DFT results

MGGAC gives a slab model of the (010) surface of Nb5Ni (~13 Å slab cut parallel to {110} of the cubic parent structure, with Ta occupying the outermost Nb sites) a density of states within about 0.2 eV of the Fermi energy of 1.165 states/eV per atom.

r²SCAN gives rhodium-site gold (Au_Rh) in tetragonal IrRhNi2 (space group I-4m2) (sublattice concentration 1/9) a lattice parameter a of 3.633 Å, a c-axis lattice parameter of 7.488 Å, a ⟨d⟩ from the doped site to its 12 NNs of 2.633 Å and a change in average atomic volume of 0.864 %.